Computed values

GGA-PBEsol predicts that Zr<sub>4</sub>C<sub>2</sub>TeSe [P-6m2, #187] has an elastic modulus C<sub>33</sub> of 293.0 GPa, an elastic modulus C<sub>44</sub> of 130.8 GPa, an isotropic Poisson ratio (VRH) of 0.221, a polycrystalline longitudinal elastic wave velocity v<sub>l</sub> of 6.385 km s⁻¹, a transverse wave speed c<sub>T</sub> in a polycrystalline solid of 3.821 km s⁻¹ and an elastic-constant Debye temperature T<sub>D</sub> of 491.6 K.